Calculated properties

AcN2 [C2/c]; DFT-r2SCAN; density of states at the Fermi level with spin-orbit coupling 0.55 per eV per atom
Na₃CrNp₃S₈ [R3̄m]; DFT-r2SCAN; density of states at the Fermi level with spin-orbit coupling 0.17 per eV per atom
Y₄SiSbTe₂ [P2/m]; r²SCAN+rVV10; density of states at the Fermi level with spin-orbit coupling 0.26 per eV per atom
Ru₅Ir₃ [Cmmm]; DFT-r2SCAN; density of states at the Fermi level with spin-orbit coupling 0.87 per eV per atom; cohesive energy with SOC 6.22 eV atom⁻¹
PbAlTeO₆ [P3̄1c]; DFT-r2SCAN; density of states at the Fermi level with spin-orbit coupling 0.24 per eV per atom
Ti4W2Ge3C3 [C2/c]; DFT-r2SCAN; density of states at the Fermi level with spin-orbit coupling 0.48 per eV per atom
WCr₄ [I4/m]; DFT-r2SCAN; density of states at the Fermi level with spin-orbit coupling 0.20 per eV per atom; cohesive energy with SOC 4.18 eV atom⁻¹
Y2PtCuGa4 [Amm2]; DFT-r2SCAN; density of states at the Fermi level with spin-orbit coupling 0.27 per eV per atom